First-principles data

GLLB-SC gives trigonal CuP2SbSe6 (P-31c) ((11-20)-plane biaxial strain: +1.6%) a CBM effective mass of 0.19 m_0.
PBEsol predicts that hexagonal ZnS (P6_3mc) ((0001)-plane biaxial strain: -1.6%) has a CBM effective mass of 0.17 m_0. When unstrained ZnS (phase not stated) is measured, the electron mass is 0.28 m_e (300 K).